PuScCdO6 (P-31c, #163) by r2SCAN shifted to the HSE06 gap -> no(589 nm) 2.48, refractive index at 589 nm for light polarized along c 2.24
Ag2CuAlO4 (P2/m) by r2SCAN shifted to the HSE06 gap -> refractive index approximately perpendicular to (001) at a wavelength of 589 nm 3.31, real part of the refractive index for E ∥ b at 589 nm 3.82, index of refraction at 589 nm along a principal axis tilted 6° from a 4.41